Calculated properties

dissociation of CO from adsorbed Rh(acac)(CO)2, leaving Rh(acac)(CO)* and CO*, on Rh(211) with 11.2 B per nm² precovered, 1.78 nm² cell, acac: acetylacetonate by RPBE//rev-vdW-DF2 (remark: the surface itself rearranges; it binds differently on the clean surface) => coverage-induced shift of the transition-state energy from its clean-surface value, both relative to the gas phase 0.59 eV
scission of surface-bound SiH(CH3)3 into surface-bound SiH(CH3)2 and CH3 on Ru(0001) predosed with O to 9.8 atoms/nm², slab cell with a surface area of 1.02 nm² by r2SCAN+rVV10//rev-vdW-DF2 (remark: the same calculation in rev-vdW-DF2 missed its lab check on clean surfaces' barriers; the barrier may be too high, as the path starts above the reactants' lowest state; the layer rearranges into a higher form than its reference, and a lower one may exist; DFT didn't follow the whole path; the clean surface's value is doubtful) => coverage-induced shift of the transition-state energy from its clean-surface value, both relative to the gas phase -0.09 eV